Within DFT (PBEsol), CdZn4SeTe4 [Imm2, no. 44] (remark: doubtful) is found to have a relative permittivity εr (electronic contribution, averaged over directions) of 8.853 and a mean long-wavelength refractive index of 2.975.
Within r2SCAN+D3(BJ)-ATM, Mg2SnGeN4 [Pmn21, no. 31] is found to have a relative permittivity εr (electronic contribution, averaged over directions) of 5.123 and a mean long-wavelength refractive index of 2.263.
BeAg2IBr3 [Cm, no. 8] was studied in DFT (PBEsol), where its relative permittivity εr (electronic contribution, averaged over directions) equals 4.126 and its mean long-wavelength refractive index equals 2.031.
Within DFT (PBEsol), Sr2Se3S3 [P1] (remark: doubtful) is found to have a relative permittivity εr (electronic contribution, averaged over directions) of 8.715 and a mean long-wavelength refractive index of 2.952.
Within r2SCAN+D4, K4SiCN4 [C2/m] is found to have a relative permittivity εr (electronic contribution, averaged over directions) of 2.872 and a mean long-wavelength refractive index of 1.695.
YWN3 [Cmcm] was studied in DFT (PBEsol), where its relative permittivity εr (electronic contribution, averaged over directions) equals 8.454 and its mean long-wavelength refractive index equals 2.908.
Within r2SCAN meta-GGA, CsKAuSb [P21/m, no. 11] (P = 2 GPa) (remark: doubtful) is found to have a relative permittivity εr (electronic contribution, averaged over directions) of 6.923 and a mean long-wavelength refractive index of 2.631.
LaYCu2Se4 [P-3m1, no. 164] was studied in r2SCAN meta-GGA, where its relative permittivity εr (electronic contribution, averaged over directions) equals 5.442 and its mean long-wavelength refractive index equals 2.333.
Within r2SCAN meta-GGA, orthorhombic-II zirconium oxide is found to have a relative permittivity εr (electronic contribution, averaged over directions) of 5.763 and a mean long-wavelength refractive index of 2.401. When ZrO2 (phase not stated) is measured, the electronic permittivity is 4.84 and the refractive index is 2.19.
CsSnTeS2 [P1, no. 1] was studied in DFT (PBEsol) (remark: doubtful), where its relative permittivity εr (electronic contribution, averaged over directions) equals 6.079 and its mean long-wavelength refractive index equals 2.466.
Cs2LaAgI6 [P-3m1, no. 164] was studied in r2SCAN meta-GGA, where its relative permittivity εr (electronic contribution, averaged over directions) equals 3.629, its mean long-wavelength refractive index equals 1.905 and its optical anisotropy Δn (ne − no) equals 0.048.
Within DFT (PBEsol), brownmillerite Sr2In2O5 (uniaxial strain ∥ [001]: +2%) (remark: doubtful) is found to have a relative permittivity εr (electronic contribution, averaged over directions) of 4.335 and a mean long-wavelength refractive index of 2.082.